First-principles data

Formula, Space group, Case, Theory, Remark, Surface energy [J/m2]
tetragonal TaIr₂Cu, I4/mmm, "(100)-oriented surface, 5.9 Å film", r²SCAN, -, 3.04
BaCa, P4/nmm, "(100) surface, 14.0 Å film", r²SCAN, -, 0.41
rhombohedral InGa₃PAs₃, R3m, "(11-20)-oriented surface, 4.0 Å film", HSEsol+SOC, doubtful: it includes the strain energy of another functional's geometry, 0.56
trigonal Ac₂S₂Te, P-3m1, "(11-20)-oriented surface, 4.8 Å film", r²SCAN, -, 0.61
orthorhombic K₃F₂Br, Immm, "(010)-oriented surface, 13.1 Å film", HSE, -, 0.20
Fe2Sb3, R-3c, "(10-11) surface, 7.8 Å film", PET-OMat-S (machine-learned potential), -, 0.99
tetragonal MgCo₅Ga₄, P4/mmm, "(101)-oriented surface, 11.2 Å film", MACE-MPA-0 (machine-learned potential), -, 2.00
orthorhombic Ca₂Au₂Cu, Immm, "(100)-oriented surface, 8.4 Å film", MACE-MPA-0 (machine-learned potential), -, 0.75
Mg3PtAu2, P4/mmm, "(110) surface, 6.7 Å film", WC, doubtful: it includes the strain energy of another functional's geometry, 1.28
hexagonal Mg₃Rh₂NiIn₃, P-62m, "(10-10)-oriented surface, 19.6 Å film", HSE, doubtful: it includes the strain energy of another functional's geometry, 1.30
TiPd2Sn, I4/mmm, "(100) surface, 4.3 Å film", HSE, doubtful: it includes the strain energy of another functional's geometry, 1.46
orthorhombic RbKC₂, Pnma, "(010)-oriented surface, 8.6 Å film", GGA-PBEsol, -, 0.27
orthorhombic CaYCu₂Ga₄, Amm2, "(110)-oriented surface, 7.1 Å film", r²SCAN, -, 1.22
InAl2As3, Cc, "(010) surface, 6.2 Å film", GGA-PBEsol, -, 0.74
rhombohedral In₅P₄As, R-3m, "(11-20)-oriented surface, 3.9 Å film", PET-MAD-S 1.6 (machine-learned potential), -, 0.50
triclinic Pd₄Au₇, P-1, "(100)-oriented surface, 9.6 Å film", r²SCAN, -, 1.45